According to r²SCAN+rVV10, BCl3 adsorption on clean P4_2/mnm SnO2(110) (coverage 0.78 per nm², intact) (remark: at best metastable, as a reacted form is lower in r2SCAN+rVV10) has a shortest bond from adsorbate Cl to surface Sn of 2.53 Å, a shortest bond from adsorbate B to surface O of 1.50 Å and a largest change in B-Cl bond length on adsorption of 0.199 Å.